* glassy Ga2O3, O atom (bonded to 3 Ga; 2.55 Å from the defect) at interstitial H (charge +1; as a hydroxyl; nearest metals Ga at 2.4 Å, Ga at 2.6 Å, Ga at 2.6 Å, Ga at 3.1 Å and Ga at 3.4 Å): r2SCAN meta-GGA (remark: such values missed their lab check; a learned potential made the glass; includes a lasting rearrangement of the glass) quadrupole coupling C_Q of ¹⁷O 5.11 MHz, field-gradient asymmetry η 0.40
* amorphous oxide with a metal composition of In:Ga:Zn = 4:2:3, O atom (bonded to 2 In, 1 Ga and 1 Zn at 1.92 to 2.30 Å), pristine, quenched model 4: HSE06 on r2SCAN geometries (remark: such values missed their lab check; a learned potential made the glass) quadrupole coupling C_Q of ¹⁷O 2.05 MHz
* amorphous oxide with a metal composition of In:Ga:Zn = 1:1:2, O atom (bonded to 1 In, 1 Ga and 2 Zn; 2.92 Å from the defect) at an O vacancy (charge +2; the missing O was bonded to 1 Ga and 2 Zn; nearest metals Zn at 2.4 Å, Zn at 2.5 Å, Ga at 3.0 Å, Zn at 3.6 Å and Zn at 3.6 Å): HSE06 on r2SCAN geometries (remark: such values missed their lab check; a learned potential made the glass) quadrupole coupling C_Q of ¹⁷O -2.90 MHz
* amorphous In-Zn oxide (In:Zn = 1:2), O atom (bonded to 2 In and 2 Zn at 1.95 to 2.31 Å), defect-free, quenched sample 1: r2SCAN with semicore states (remark: such values missed their lab check; a learned potential made the glass; the sign means little, as η is near 1) quadrupole coupling C_Q of ¹⁷O 2.34 MHz
* amorphous GaZnO_x (Ga/Zn = 2/1), O atom (bonded to 2 Ga and 1 Zn at 1.87 to 1.93 Å), pristine, quenched model 1: HSE06 on r2SCAN geometries (remark: such values missed their lab check; a learned potential made the glass) quadrupole coupling C_Q of ¹⁷O 5.29 MHz
* amorphous In-Ga-Zn oxide (In:Ga:Zn = 1:2:1), O atom (bonded to 2 In, 1 Ga and 1 Zn at 1.93 to 2.27 Å), defect-free, quenched sample 2: HSE06 on r2SCAN geometries (remark: such values missed their lab check; a learned potential made the glass) quadrupole coupling C_Q of ¹⁷O -2.00 MHz
* amorphous In-Ga-Zn oxide (In:Ga:Zn = 5:1:3), O atom (bonded to 2 In and 2 Zn; 3.36 Å from the defect) at an O vacancy holding one H (charge +1; as H on metal; the missing O was bonded to 3 In and 1 Zn; nearest metals Zn at 1.6 Å, In at 2.1 Å, In at 2.6 Å, Zn at 3.0 Å and In at 3.0 Å): HSE06 on r2SCAN geometries (remark: such values missed their lab check; a learned potential made the glass) quadrupole coupling C_Q of ¹⁷O 1.44 MHz
* amorphous oxide with a metal composition of In:Ga:Zn = 3:1:1, O atom (bonded to 2 In and 1 Ga; 3.55 Å from the defect) at an O vacancy holding one H (charge -1; as H on metal; the missing O was bonded to 2 In and 2 Zn; nearest metals Ga at 1.6 Å, In at 1.6 Å, Zn at 2.1 Å, Ga at 3.2 Å and Zn at 3.4 Å): r2SCAN meta-GGA (remark: such values missed their lab check; a learned potential made the glass; it may ionize in a larger cell; metals trap two of the electrons, and in HSE06 such forms are almost never as stable as charge +1) quadrupole coupling C_Q of ¹⁷O 5.34 MHz, field-gradient asymmetry η 0.71